{"compound": "Ag1 I1 O8 S2", "space_group": "C2/m", "method": "r²SCAN+rVV10", "energy separation between the two highest valence bands [eV]": 0.63}
{"compound": "AlB2-type YB2", "method": "DFT (r2SCAN)", "occupation n_4d per Y atom": 2.0, "DOS-weighted average of E − E_F over occupied Y 4d states [eV]": -2.82, "occupation n_2p per B atom": 2.4, "DOS-weighted average of E − E_F over occupied B 2p states [eV]": -2.96}
{"compound": "Fe1 Sc4 Zn1", "space_group": "C2/c", "method": "DFT (r2SCAN)", "formation energy [eV/atom]": -0.09}
{"compound": "Mo1 O5 V1", "space_group": "Cm", "method": "r²SCAN+U", "elastic tensor component C11 [GPa]": 165, "elastic tensor component C12 [GPa]": 76.5, "elastic tensor component C13 [GPa]": 52.1, "elastic tensor component C22 [GPa]": 334, "elastic tensor component C23 [GPa]": 37.5, "elastic tensor component C33 [GPa]": 112}
{"compound": "Zr8C3As2N3", "space_group": "P-3m1", "method": "DFT (r2SCAN)", "formation energy [eV/atom]": -1.39}
{"compound": "Ni5SiSb", "space_group": "P4/mmm", "method": "DFT (r2SCAN)", "shortest Ni–Ni distance [Å]": 2.41, "first-neighbor distance r(Ni–Si) [Å]": 2.41, "first-neighbor distance r(Ni–Sb) [Å]": 2.55}
{"compound": "C4H6ClLiN2", "space_group": "Pca21", "method": "r²SCAN+rVV10", "c-axis hole mass m_h,c [m_e]": 1.0}
{"compound": "Cr4 Ga1 Ta1", "space_group": "F-43m", "method": "DFT (r2SCAN)", "cell volume per atom [Å³/atom]": 13.0}
{"compound": "ZnMn(SeO4)2", "space_group": "I-4m2", "method": "r²SCAN+U", "CBM effective mass [m_e]": 0.38}
{"compound": "Au7 Ga2 In2", "space_group": "C2/m", "method": "DFT (r2SCAN)", "total DOS at the Fermi energy calculated with SOC [per eV per atom]": 0.25}
{"compound": "Ir2 La1 Zn2", "space_group": "P4/mmm", "method": "DFT (r2SCAN)", "formation energy [eV/atom]": -0.57}
{"compound": "C8H6Br2O4", "space_group": "P21/c", "method": "r²SCAN+rVV10", "calculated min. direct gap [eV]": 1.40}
{"compound": "Y3IrAgAuIn3", "space_group": "P-6", "method": "DFT (r2SCAN)", "400–700 nm absorption cross section per volume of a sphere in water in the small-particle limit [μm²/μm³]": 16, "700–1350 nm absorption cross section per volume of a sphere in water in the small-particle limit [μm²/μm³]": 4.4}
{"compound": "Ca1 Ir2 Ta1 Ti1", "space_group": "I-4m2", "method": "DFT (r2SCAN)", "average interband ε₂ between 800 and 2500 nm": 26}
{"compound": "CsRb3Cu2P2", "space_group": "Pm", "method": "r²SCAN+rVV10", "formation energy [eV/atom]": -0.40}
{"compound": "Au1 Li6 Sn1", "space_group": "R-3m", "method": "DFT (r2SCAN)", "occupation n_5d per Au atom": 9.9, "DOS-weighted average of E − E_F over occupied Au 5d states [eV]": -4.47, "occupation n_5s per Sn atom": 1.6, "DOS-weighted average of E − E_F over occupied Sn 5s states [eV]": -7.11, "occupation n_5p per Sn atom": 4.1, "DOS-weighted average of E − E_F over occupied Sn 5p states [eV]": -1.62}